First-principles data

[r2SCAN] Ag3Ge5P6 in I-43m: magnetization M = 0.00 μB per atom
[r2SCAN] Ta2FeOsAl2 in Cmcm: site magnetic moment (max.) = 2.44 μ_B, magnetic polarization J = 0.29 T, absolute DOS spin polarization at EF = 12 %, magnetic energy difference ΔE = E_other − EFM (lowest-energy other order) = 23 meV per magnetic atom
[r2SCAN] Ba3IrTe5 in P63/mcm: mass density = 6.65 g/cm3, cohesive energy Ec = 4.06 eV atom⁻¹, DOS at EF = 0.069 per eV per atom
[PBEsol] PrYPt in Pnma: mass density = 9.23 g/cm3, DOS at EF = 0.87 per eV per atom
[HSE06] BaBeO2 in Cmcm: theoretical Eg^dir = 4.62 eV, theoretical electronic band gap Eg with SOC included = 4.35 eV
[r2SCAN+rVV10] K3SbS3 (potassium trithioantimonate(III)) in P213: mass density = 2.69 g/cm3, energy above the convex hull of competing phases = -107 meV/atom, cohesive energy Ec = 3.29 eV atom⁻¹
[PBEsol] NaB9As2P8 in C222: mass density = 3.35 g/cm3, energy above the convex hull of competing phases = 27 meV/atom
[HSE06] ordered PbZr0.4Ti0.6O3 in Pmm2, neutral point defect Vac(O), O-rich limit: ΔEf = 4.65 eV